{"compound": "ordered ZnSe₀.₅S₀.₅", "space_group": "Cm", "method": "r²SCAN", "formation enthalpy [eV/atom]": -0.91}
{"compound": "KNa₂Sc₃Se₆", "space_group": "Cm", "method": "AM05", "mean atomic volume [Å3/atom]": 24.1}
{"compound": "Zr₆WPt", "space_group": "I4/mmm", "system": "constrained to the Nb₆WPt lattice", "method": "optB88-vdW", "near-Fermi-level density of states (DOS, window half-width ≈ 0.2 eV) [states/eV per atom]": 1.092}
{"compound": "Al₇P₄Sb₃", "space_group": "R3m", "system": "constrained to the Ga₇P₄Sb₃ lattice", "method": "r²SCAN", "remark": "without LO-TO splitting", "maximum zone-center phonon frequency (no LO-TO splitting) [cm⁻¹]": 464}
{"compound": "RePd8", "space_group": "I4/mmm", "method": "r²SCAN", "ρ [g cm⁻³]": 12.94, "average nearest-neighbor distance [Å]": 2.682, "a-axis length [Å]": 8.254, "c [Å]": 3.909, "⟨d_NN⟩ (Pd site, 12-fold coordination) [Å]": 2.762}
{"compound": "C54 RuAl₂", "system": "biaxially strained by -3% in the (001) plane", "method": "N12-SX", "strain energy [meV per atom]": 36.80, "average in-plane stress (σ_xx + σ_yy)/2 (tensile > 0) [GPa]": -15.25}
{"compound": "rock-salt BaO", "space_group": "Fm-3m", "system": "+1% biaxial strain in the (110) plane", "method": "PET-OMAD-S+D3(BJ) (machine-learned potential)", "mean atomic volume [Å3/atom]": 20.6}
{"compound": "VTaCSe₂", "space_group": "P3m1", "method": "BEEF-vdW", "remark": "without LO-TO splitting", "maximum zone-center phonon frequency (no LO-TO splitting) [cm⁻¹]": 578}
{"compound": "Y2HfP3", "space_group": "I4/mmm", "method": "GGA-PBEsol", "min. optical phonon freq. at Γ (imag. as negative) [cm⁻¹]": 88.28, "phonon resistivity ρ_ph perpendicular to c at T = 300 K [uOhm cm]": 22.54, "c-axis electron-phonon resistivity at 300 K [uOhm cm]": 16.15, "electron-phonon coupling constant λ": 0.323, "electronic mean free path ℓ at 300 K [nm]": 10.72}
{"compound": "Rh₂CuAl", "space_group": "P4/mmm", "method": "HSE", "remark": "doubtful: differences from other cells or methods may come from unequal k-meshes, smearings or other settings; without LO-TO splitting", "maximum zone-center phonon frequency (no LO-TO splitting) [cm⁻¹]": 303}
{"compound": "WOF₃", "space_group": "Cmcm", "method": "r²SCAN", "remark": "doubtful: it includes the strain energy of another functional's geometry", "formation enthalpy [eV/atom]": -2.65}
{"compound": "Ti3Mn2Fe", "space_group": "P4/mmm", "method": "PET-OMat-S (machine-learned potential)", "mean atomic volume [Å3/atom]": 13.2}